[PBEsol with a finer k-mesh on r2SCAN+rVV10 geometries] shorted FeCAP made of (001)-oriented Pca21 Hf0.5Zr0.5O2 and W(110) electrodes, 8 cation planes thick, ordered alloy, epitaxially strained bcc W, ideally abrupt interfaces, single polar domain, polarization with cubic fluorite as zero, directed toward the top, extra O atom between bottom-counted cation planes 4 and 5, one per 79 Å², neutral (remark: not checked against measurements): E_f of the added O vs. O2 at 0 K (uncorrected) = 1.29 eV
[RPBE on r2SCAN+rVV10 geometries] shorted FeCAP made of (001)-oriented Pca21 Hf0.5Zr0.5O2 and Mo(110) electrodes, 8 cation planes thick, ordered alloy, epitaxially strained bcc Mo, ideally abrupt interfaces, single polar domain, polarization with cubic fluorite as zero, directed toward the top, extra O atom between bottom-counted cation planes 5 and 6, one per 79 Å², neutral (remark: not checked against measurements; the added atom left the layer that it was put in; the defect may be spread over several sites; includes a change in the film far from the defect): E_f of the added O vs. O2 at 0 K (uncorrected) = -3.17 eV